Calculated properties

crystal  space group  system  method  remark  result
4H-SiC  -  complex of a F atom occupying a C lattice site and a Ti atom occupying a Si lattice site, lowest formation energy configuration for each q  DD-r2SCAN  not checked against measurements  Ω_rel at q = 0 9.7 Å^3; formation energy sensitivity to equibiaxial tensile strain in the (001) plane for the defect with charge 0, ∂E_form/∂ε -16 meV/%; dE_f/dε for uniaxial stress ∥ [100] (ε > 0 in tension, q = 0, min. over orientations) -14 meV/%; maximum ∂E_form/∂ε over orientations, uniaxial tension along [100] with lateral relaxation, charge state 0 -2 meV/%
fragmentation of surface-bound Mo(NH3)(CO)6 into surface-bound Mo(NH3)(CO)5 and CO on the (001) face of beta-Mo2N terminated by molybdenum and nitrogen  -  -  r2SCAN+rVV10//rev-vdW-DF2  this method puts whole depositions too far uphill  Δ_rE for separately adsorbed species -2.72 eV
the gas-phase abstraction IrCl(CO)3 + CH3 → Ir(CO)3 + CH3Cl  -  -  ωB97M-V//ωB97X-D3(BJ)  this method missed its lab check on transition metals' reaction enthalpies; strong spin-orbit coupling is left out  enthalpy of reaction at 298 K 36.2 kJ/mol; reaction Gibbs energy Δ_rG at 100 °C and 1 bar 31.0 kJ/mol; reaction Gibbs energy Δ_rG at 200 °C and 1 bar 29.8 kJ/mol; reaction Gibbs energy Δ_rG at 300 °C and 1 bar 28.8 kJ/mol; reaction Gibbs energy Δ_rG at 400 °C and 1 bar 27.9 kJ/mol
amorphous Nb2O5  -  reaction Nb-O + H2 → Nb-H + H-O of one molecule with one Nb-O bond, at one 1.86 Å bond picked as typical, with the attacked Nb bonded to 6 O, and the leaving O to 2 Nb at an angle of 145° to the bond  rev-vdW-DF2 on r2SCAN+rVV10 geometries  barely checked against measurements; a learned potential made the glass; other bonds change too; probably about 0.2 eV too low, to judge by coupled cluster on molecules; the search is unsure in glasses with a metal; reducing the cations instead may be far more favourable; the attacked bond doesn't fully break  E_TS (vs. free gas + empty glass) 1.52 eV; E_TS − E(lowest state of the molecule beside the bond) 1.38 eV
tetragonal GaAlSb2  P-4m2  Mo atom occupying an Al lattice site, ordered phase of the alloy  r2SCAN+rVV10  this charge state isn't settled  minimum Mo–Sb interatomic distance in charge state 0 2.69 Å; Mo displacement from the ideal lattice site, charge state 0 0.12 Å
amorphous ternary oxide containing gallium and zinc in a mole ratio of 2 to 1  -  O atom (of those within 4 Å) whose 1s level changes most at an O vacancy (charge +2)  LAK ΔSCF on r2SCAN geometries  not checked against measurements; a learned potential made the glass; without the cell's charged background, about 0.2 eV higher per unit of positive charge; some sites include a lasting rearrangement of the glass  avg. ΔBE(O 1s) (34 sites, vs. mean O BE of the defect-free film) 0.42 eV; ΔBE(O 1s) relative to the O mean in the defect-free film (min of 34 sites) -0.62 eV; O 1s core-level shift (CLS) from the mean O 1s BE of the defect-free film, maximum across 34 sites 1.30 eV; O 1s core-level binding energy shift relative to the O average in the defect-free film, averaged over the 14 sites bonded to 2 Ga and 1 Zn 0.32 eV; O 1s core-level binding energy shift relative to the O average in the defect-free film, averaged over the 3 sites bonded to 2 Ga and 2 Zn 0.41 eV; site-averaged O 1s CLS in 3-fold gallium coordination (9 sites, site BE minus mean O BE in the defect-free film) 0.79 eV
SH/H co-terminated Ge(100)-(2×1), one of each per dimer, SH aligned on one side of the row  -  recoil ejection of H from the surface, H knocked outward at 0° to the surface normal, no atom higher, 1 H-S bond to the substrate, 1.28 nm² supercell at 0 K  r2SCAN molecular dynamics  this method missed its lab check on differences between elements' cohesive energies; a weaker kick sends it skimming sideways, and might free it in the end; from the kinematics of one elastic head-on hit from behind, so not a sputtering threshold  minimum incident He ion energy to reach the recoil threshold 6.91 eV; minimum incident Ne ion energy to reach the recoil threshold 24.5 eV; minimum incident Ar ion energy to reach the recoil threshold 46.3 eV; minimum incident Kr ion energy to reach the recoil threshold 94.6 eV; minimum incident Xe ion energy to reach the recoil threshold 147 eV; knock-on threshold (incident electron energy) 2.04 keV
fully NH-covered TiN(111), with NH on the N sites that continue the bulk lattice  -  F atom (in F4S, which has no bond to the surface; bonded to S; accepting an H bond from N; one of 2 alike) of reacted SF6 (split into F4S (with no bond to the surface) and 2 × F (on Ti)), 1.08 nm⁻² coverage  r2SCAN ΔSCF on r2SCAN+rVV10 geometries  its lab check passed, but had no case like this; an idealized termination; other products may be lower; a charge-transfer final state, so the main line may lie higher  F 1s binding energy (referenced to the Fermi level, calibrated to one measured line) 685.42 eV